Calculated properties

Formula; Symmetry; Case; Theory; Remark; Result
WTi; Pmmn; V_W^{0} center (next to 4 Ti and 4 W), 32-atom cell, Ti-rich; r2SCAN+D3(BJ); doubtful: it includes the strain energy of another functional's geometry; defect formation energy 2.8 eV
IrYCa; -; (110)-oriented film, about 7 Å thick; DFT (PBEsol); -; E_vac − E_CBM 3.1 eV
TaIr5; Cmmm; neutral Ta vacancy, 36-atom cell, Ta-rich; DFT (PBEsol); -; defect formation energy 4.9 eV
CeHg; Pm-3m; -; DFT (PBEsol); -; formation energy -0.3 eV per atom
PtMoHf2Si2; Pmc21; Ga_Si center (site 1 of 2), 1 in 8; mBEEF; doubtful: it includes the strain energy of another functional's geometry; energy of substitution 0.5 eV
Zn2CdMgO4; I-4m2; (100) slab, 8.8 Å film; r2SCAN+D3(BJ); -; calculated band gap 1.1 eV
AgPdS4; P2/c; (010) slab, 11.6 Å film; MACE-MPA-0 (machine-learned potential); -; surface energy 0.2 J m⁻²
SnSb2Te4; R-3m; Re substituting for Sn, 1 in 4; r2SCAN+rVV10; -; energy of substitution 3.0 eV
MoCoNi2; I4/mmm; neutral Co vacancy, 36-atom cell; hybrid DFT (HSE06); -; electronic density of states near the Fermi level (within about 0.4 eV) 0.557 states/eV per atom
D022 VPt3; I4/mmm; Ni substituting for Pt (site 1 of 2), 1 in 24; BEEF-vdW; -; "electronic density of states near the Fermi level (within about 0.4 eV) 0.958 states/eV per atom; spin polarization ratio near the Fermi energy 22.36 %; net magnetic moment of the simulation cell (spin only) 4.203 μB; maximum local spin moment 0.832 μB"
V2TiC; Cmcm; (010) slab, 8.6 Å film; DFT (PBEsol); -; electronic density of states near the Fermi level (within about 0.2 eV) 0.934 states/eV per atom
Cu2AgCo9; C2/m; Pt_Cu center, 1 in 8; DFT (r2SCAN); -; energy of substitution -0.6 eV
LaTaO4; Cmc21; Mo substituting for La, 1 in 4; PBEsol+SOC; -; "net magnetic moment of the simulation cell (spin only) 2.984 μB; maximum local spin moment 2.349 μB; largest absolute orbital contribution to an atom's magnetic moment 0.085 μB"
Y3AuZn2Ga3; P-62m; -; DFT (r2SCAN); -; electronic density of states near the Fermi level (within about 0.4 eV) 0.411 states/eV per atom
UPS; P4/nmm; (100) slab, 3.7 Å film; DFT (PBEsol); -; surface energy 1.2 J m⁻²
AgPtY; Cmcm; -; LDA (VWN); -; electronic density of states near the Fermi level (within about 0.2 eV) 0.429 states/eV per atom
InGa4Al2N7; Cm; neutral N vacancy (site 3 of 7), 42-atom cell; hybrid DFT (HSE06); doubtful; "calculated width of the largest electronic gap close to E_F 1.562 eV; net magnetic moment of the simulation cell (spin only) 0.500 μB; maximum local spin moment 0.074 μB"
1T-palladium diselenide; -; two-dimensional (2D) nanosheet, 1 layer; DFT-LDA; doubtful: it includes the strain energy of another functional's geometry; formation energy -0.1 eV per atom
InTi2N; R-3m; -; DFT (PBEsol); -; "electronic density of states near the Fermi level (within about 0.2 eV) 0.671 states/eV per atom; Fermi-surface average of v_F 2.440 10⁵ m/s"
Ti3TaC; C2/m; P substituting for C, 1 in 6; r2SCAN+SOC; doubtful: it includes the strain energy of another functional's geometry; energy of substitution 0.5 eV
IrSc2Mg; P4/mmm; (110) slab, 17.6 Å film; hybrid DFT (HSE06); doubtful; electronic density of states near the Fermi level (within about 0.2 eV) 0.450 states/eV per atom
AuV2S4; Imm2; -; r2SCAN+SOC; -; electronic density of states near the Fermi level (within about 0.2 eV) 0.697 states/eV per atom
ZrSc3; P-6m2; Na_Zr center, 1 in 9; vdW-DF2; doubtful: it includes the strain energy of another functional's geometry; energy of substitution 1.1 eV
In3CuP2S2; P-4m2; Bi_S center, 1 in 8; DFT (r2SCAN); -; "lattice parameter a 4.107 Å; lattice constant c 11.42 Å; mean distance between the dopant and its 4 nearest neighbours 2.748 Å; per-atom volume change ΔV/V_0 2.687 %"
PbSbO2I; Cmcm; -; DFT (PBEsol); doubtful; directional harmonic mean hole mass ⟨1/m_h*⟩⁻¹ 0.876 m_0
MgLiKO2; C2/m; -; DFT (r2SCAN); -; calculated band gap 4.2 eV
Ca4Sr8Ba; -; (100)-oriented film, about 7 Å thick (on the ordered crystal's own axes); hybrid DFT (HSE06); -; electronic density of states near the Fermi level (within about 0.2 eV) 1.010 states/eV per atom
PbLi2K2O4; C2/m; Li_i^{0} center, 27-atom cell, from the pure elements; r2SCAN+rVV10; -; defect formation energy -0.3 eV
NbAu2Zn3; P4/mmm; (110) surface, 8.1 Å film; hybrid DFT (HSE06); -; work function φ 4.4 eV
AgIrRu6; P4/mmm; V_Ir^{0} center, 32-atom cell, from the pure elements; hybrid DFT (HSE06); doubtful: it includes the strain energy of another functional's geometry; defect formation energy 4.5 eV
Sr4YSe5; I4/m; Zr substituting for Sr, 1 in 16; PET-OMAD-S (machine-learned potential); -; energy of substitution 2.5 eV
BaO6Br2; C2/c; (110) slab, 12.3 Å film; r2SCAN+rVV10; -; surface energy 0.4 J m⁻²